First-principles data

Formula & Symmetry & Case & Functional & Remark & Result \\
\hline
CaCuF$_6$ (calcium copper fluoride) & C2/m & - & GGA-PBEsol & doubtful: the run may have ended in a false, metastable or unconverged electronic or spin state & magnetic moment 0.00 μB/atom \\
Y4Si5Ge & C2/m & - & GGA-PBEsol & - & formation energy -0.78 eV/atom \\
zinc polonide & P6$_3$mc & biaxially strained by +1% in the (0001) plane & HSE06 & - & calculated band gap 0.43 eV \\
ordered Mg$_{0.5}$Cd$_{0.5}$Se & Amm2 & biaxially strained by +1% in the (100) plane & r²SCAN & - & calculated band gap 1.88 eV \\